Simulation summary

crystal & space group & system & theory & remark & result \\
\hline
rhombohedral strontium lutetium tantalum oxide (Sr$_{2}$LuTaO$_{6}$) & R$\bar{3}$ & - & r2SCAN+rVV10 & - & volume 13.8 Å³ per atom \\
orthorhombic thallium manganese zirconium fluoride (TlMnZrF$_{7}$) & Cmcm & - & r2SCAN+U & the magnetic order is undecided & largest atomic moment 4.30 μB; magnetisation 0.00 T; lead of parallel spins over the best other order 0.0 meV per magnetic atom \\
orthorhombic cadmium vanadium oxide (CdVO$_{3}$) & Pnma & - & r2SCAN+U & - & computed band gap 1.34 eV \\
RbVF3 & R-3m & - & r2SCAN+U & - & formation energy -3.03 eV per atom \\
triclinic BaO$_{7}$S$_{2}$ & P1 & - & HSE06 & - & computed band gap 7.24 eV \\
rhombohedral barium iron oxide (BaFeO$_{3}$) & R3m & - & r2SCAN+U & - & formation energy -2.21 eV per atom \\
monoclinic KSbSe$_{2}$ & C2/c & - & HSEsol & - & formation energy -0.76 eV per atom \\
monoclinic lithium zirconium chloride (Li$_{2}$ZrCl$_{6}$) & C2/m & no spin & r²SCAN & - & volume 27.2 Å³ per atom \\
YOs3B2 & P6/mmm & - & PBE & - & density 13.97 g/cm³; energy above competing phases 60 meV/atom; cohesive energy 7.31 eV/atom; states at Fermi level 0.48 per eV per atom \\
triclinic europium aluminum fluoride (Eu$_{2}$AlF$_{7}$) & P$\bar{1}$ & - & PBE & - & formation energy -3.64 eV per atom \\
orthorhombic F$_{2}$Hg$_{4}$S & Pnn2 & - & HSE06 & - & computed least direct gap 2.04 eV \\
cubic ordered Ta$_{0.5}$Nb$_{0.5}$C & Fd$\bar{3}$m & - & r²SCAN & - & volume 11.2 Å³ per atom \\